crystal  system  theory  remark  result
a-Si3N4 surface bearing 4.3 NH2 groups and 4.3 NH groups per nm²  reaction N-H* + MoCl5 → N-MoCl4* + HCl at a full inhibitor layer of acetylacetone (enol) (bound by Hacac + NH2* → C5H7O2* + NH3; 3.4 per nm²), less one molecule per cell,, cell footprint 1.16 nm², gas pressure set to 10 Pa  transition-state theory on HSE06-D3(BJ)//r2SCAN+rVV10  not checked against measurements; from a constrained structure, not a true saddle; its edge-sharing tetrahedra may be unusually reactive; one patch of a glass that a learned potential made; the slab has a lower form; the true top may be higher; with estimated vibrations  Arrhenius activation energy of the reaction from the adsorbed state (400 °C) 1.59 eV; log10 of the rate constant of the reaction from the adsorbed state in s⁻¹ (400 °C) 1.3; log10 of the reaction probability per collision (400 °C) -7.5
clean TiN(100) surface  reaction Ru(PhEt)(Et-chd) → Ru(PhEt)* + Et-chd* (Ru(PhEt)(Et-chd) = (1-ethyl-1,4-cyclohexadiene)(ethylbenzene)ruthenium) at a full inhibitor layer of acetic acid (bound by AcOH → C2H3O2* + ½ H2; 5.6 per nm²), cell footprint 1.78 nm², gas pressure set to 10 Pa  transition-state theory on rev-vdW-DF2//r2SCAN+rVV10  not checked against measurements; a structure isn't fully relaxed; from a constrained structure, not a true saddle; its electronic state is in doubt; with estimated vibrations  Arrhenius activation energy of the reaction from the adsorbed state (250 °C) 5.26 eV; log10 of the rate constant of the reaction from the adsorbed state in s⁻¹ (250 °C) -36.8
clean tungsten (110) surface  reaction [C5H7O2]* + HfCpCl3 → Cl* + [C5H7O2]Hf(C5H5)Cl2* (HfCpCl3 = trichloro(cyclopentadienyl)hafnium) at a full inhibitor layer of acetylacetone (enol) (bound by Hacac → C5H7O2* + ½ H2; 2.7 per nm²), cell footprint 1.48 nm², gas pressure set to 10 Pa  transition-state theory on r2SCAN+rVV10  not checked against measurements; from a constrained structure, not a true saddle; with estimated vibrations  Arrhenius activation energy of the reaction from the adsorbed state (250 °C) 1.88 eV; log10 of the prefactor of the reaction from the adsorbed state in s⁻¹ (250 °C) 12.2; log10 of the rate constant of the reaction from the adsorbed state in s⁻¹ (250 °C) -5.9; log10 of the reverse rate constant in s⁻¹ (250 °C) 0.6; log10 of the forward rate per site in s⁻¹, ignoring the reverse reaction (250 °C) -15.1
non-crystalline SiO2 with 4.1 surface OH groups per square nanometer  reaction O-H* + MoCl5 → O-MoCl4* + HCl at a full inhibitor layer of (tert-butyl)(dimethylamino)dimethylsilane (bound by SiMe2(tBu)(NMe2) + H* → SiC6H15* + C2H7N; 2.1 per nm²), less one molecule per cell,, cell footprint 1.45 nm², gas pressure set to 10 Pa  transition-state theory on r2SCAN+rVV10  not checked against measurements; one patch of a glass that a learned potential made; the slab has a lower form; with estimated vibrations  Arrhenius activation energy of the reaction from the adsorbed state (400 °C) 0.90 eV; log10 of the prefactor of the reaction from the adsorbed state in s⁻¹ (400 °C) 13.2; log10 of the rate constant of the reaction from the adsorbed state in s⁻¹ (400 °C) 6.4; log10 of the reverse rate constant in s⁻¹ (400 °C) 6.9; Arrhenius activation energy of desorption of the gaseous product (400 °C) 0.48 eV; log10 of the prefactor of desorption of the gaseous product in s⁻¹ (400 °C) 14.3
hydroxylated monoclinic HfO2(-111), with 2.3 terminal OH and 2.3 bridging OH per nm²  reaction O-H* + Hf(NMe2)4 → O-Hf(NMe2)3* + HNMe2 (Hf(NMe2)4 = tetrakis(dimethylamido)hafnium), 1.31 nm² cell, gas at 10 Pa  transition-state theory on r2SCAN+rVV10  this method missed its lab check on sticking probabilities  Arrhenius activation energy of the reaction from the adsorbed state (250 °C) 0.20 eV; log10 of the prefactor of the reaction from the adsorbed state in s⁻¹ (250 °C) 12.7; log10 of the rate constant of the reaction from the adsorbed state in s⁻¹ (250 °C) 10.8; log10 of the reverse rate constant in s⁻¹ (250 °C) 11.0; log10 of the reaction probability per collision (250 °C) 0.0
clean ruthenium (0001) surface  reaction Ru(EtCp)2 → C14H17Ru* + H* (by C-H scission; Ru(EtCp)2 = bis(ethylcyclopentadienyl)ruthenium) at a full inhibitor layer of CF3COOH (bound by CF3COOH → C2O2F3* + ½ H2; 6.3 per nm²), less one molecule per cell,, cell footprint 1.57 nm², gas pressure set to 10 Pa  transition-state theory on rev-vdW-DF2//r2SCAN+rVV10  not checked against measurements; the inhibitors move aside, over an unknown barrier; with estimated vibrations  Arrhenius activation energy of the reaction from the adsorbed state (250 °C) 1.94 eV; log10 of the rate constant of the reaction from the adsorbed state in s⁻¹ (250 °C) -5.9; log10 of the reverse rate constant in s⁻¹ (250 °C) 7.1; log10 of the reaction probability per collision (250 °C) -17.1
clean molybdenum (110) surface  reaction MoCl5 → MoCl4* + Cl* at a full inhibitor layer of butanal (bound by butanal → C4H7O* + ½ H2; 5.9 per nm²), less one molecule per cell,, cell footprint 1.54 nm², gas pressure set to 10 Pa  transition-state theory on rev-vdW-DF2//r2SCAN+rVV10  not checked against measurements; each molecule is taken to wait as the bound ion; from a constrained structure, not a true saddle; the adsorbed precursor is ionized, so this holds only at about one per cell; the inhibitors move aside, over an unknown barrier; the top may be a constrained point on the way into the layer; with estimated vibrations  Arrhenius activation energy of the reaction from the adsorbed state (400 °C) 1.39 eV; log10 of the rate constant of the reaction from the adsorbed state in s⁻¹ (400 °C) 2.0; log10 of the forward rate per site in s⁻¹, ignoring the reverse reaction (400 °C) -1.4
non-crystalline Ta2O5 with 4.7 OH groups per square nanometre and Ru(EtCp) grafted onto O by reaction of 1,1′-diethylruthenocene with a surface O-H group (EtCpH eliminated)  reaction Ru(EtCp)* + H2 → RuH(EtCp)* + H* (with that H on an atom that held the fragment), cell footprint 1.27 nm², gas pressure set to 10 Pa  transition-state theory on optB88-vdW//r2SCAN+rVV10  not checked against measurements; one patch of a glass that a learned potential made; the adsorbed molecule has a nearly broken bond; the slab has a lower form  Arrhenius activation energy of the reaction from the adsorbed state (250 °C) 1.20 eV; log10 of the rate constant of the reaction from the adsorbed state in s⁻¹ (250 °C) 1.4; log10 of the forward rate per site in s⁻¹, ignoring the reverse reaction (250 °C) -6.0
non-crystalline Al2O3 with 7.2 OH groups per square nanometre and Ru(EtCp) grafted onto O by reaction of 1,1′-diethylruthenocene with a surface O-H group (EtCpH eliminated)  reaction Ru(EtCp)* + H2 → RuH(EtCp)* + H* (with that H on an atom that held the fragment), cell footprint 1.11 nm², gas pressure set to 10 Pa  transition-state theory on optB88-vdW//r2SCAN+rVV10  not checked against measurements; one patch of a glass that a learned potential made; the adsorbed molecule has a nearly broken bond; the slab has a lower form  Arrhenius activation energy of the reaction from the adsorbed state (250 °C) 0.76 eV; log10 of the rate constant of the reaction from the adsorbed state in s⁻¹ (250 °C) 5.7; log10 of the forward rate per site in s⁻¹, ignoring the reverse reaction (250 °C) -4.7
clean copper (111) surface  reaction Et2S → C4H9S* + H* (by C-H scission; Et2S = diethyl sulfide), cell footprint 0.88 nm², gas pressure set to 10 Pa  transition-state theory on rev-vdW-DF2//r2SCAN+rVV10  this method missed its lab check on sticking probabilities  Arrhenius activation energy of the reaction from the adsorbed state (250 °C) 1.27 eV; log10 of the rate constant of the reaction from the adsorbed state in s⁻¹ (250 °C) 0.6; log10 of the reverse rate constant in s⁻¹ (250 °C) 6.6; log10 of the reaction probability per collision (250 °C) -7.7
Si(100)-2×1:H, with a single H on every dimer atom  reaction Si-H* + SiH2I2 → Si-I* + SiH3I, cell footprint 1.18 nm², gas pressure set to 10 Pa  transition-state theory on ωB97M-V//r2SCAN+rVV10  r2SCAN+rVV10 missed its lab check on sticking probabilities  Arrhenius activation energy of the reaction from the adsorbed state (250 °C) 1.54 eV; log10 of the rate constant of the reaction from the adsorbed state in s⁻¹ (250 °C) -1.7; log10 of the reverse rate constant in s⁻¹ (250 °C) -3.6; log10 of the reaction probability per collision (250 °C) -14.9
Cu2O(100) with 5.6 bridging OH per nm² (a model of copper's native oxide)  reaction O-H* + HfCl4 → O-HfCl3* + HCl at a full inhibitor layer of aniline (bound by aniline + OH* → C6H6N* + H2O; 4.2 per nm²), less one molecule per cell,, 1.43 nm² cell, gas at 10 Pa  transition-state theory on rev-vdW-DF2//r2SCAN+rVV10  not checked against measurements; with estimated vibrations  Arrhenius activation energy of the reaction from the adsorbed state (250 °C) 0.71 eV; log10 of the rate constant of the reaction from the adsorbed state in s⁻¹ (250 °C) 6.2; log10 of the reverse rate constant in s⁻¹ (250 °C) 11.2; log10 of the reaction probability per collision (250 °C) -1.7
model of the native oxide film on cobalt, wurtzite CoO(0001) with bridging OH at a surface density of 5.7 nm⁻²  reaction Ru(EtCp)2 → C14H17Ru* + H* (by C-H scission; Ru(EtCp)2 = bis(ethylcyclopentadienyl)ruthenium) at a full inhibitor layer of butanethiol (bound by BuSH + OH* → C4H9S* + H2O; 5.7 per nm²), less one molecule per cell,, cell footprint 1.40 nm², gas pressure set to 10 Pa  transition-state theory on HSE06-D3(BJ)//r2SCAN+rVV10  not checked against measurements; from a constrained structure, not a true saddle; with estimated vibrations  Arrhenius activation energy of the reaction from the adsorbed state (250 °C) 3.30 eV; log10 of the rate constant of the reaction from the adsorbed state in s⁻¹ (250 °C) -18.6; log10 of the reaction probability per collision (250 °C) -32.3
hydroxylated m-ZrO2(-111) with 4.5 bridging OH/nm²  reaction Ru(dmbd)(CO)3 → RuC9H10O3* (in which its C bonds to the surface's O; Ru(dmbd)(CO)3 = tricarbonyl(2,3-dimethylbutadiene)ruthenium), cell footprint 1.33 nm², gas pressure set to 10 Pa  transition-state theory on ωB97M-V//r2SCAN+rVV10  r2SCAN+rVV10 missed its lab check on sticking probabilities; with estimated vibrations  Arrhenius activation energy of the reaction from the adsorbed state (250 °C) 1.09 eV; log10 of the rate constant of the reaction from the adsorbed state in s⁻¹ (250 °C) 0.3; log10 of the reverse rate constant in s⁻¹ (250 °C) 5.0; log10 of the forward rate per site in s⁻¹, ignoring the reverse reaction (250 °C) -4.7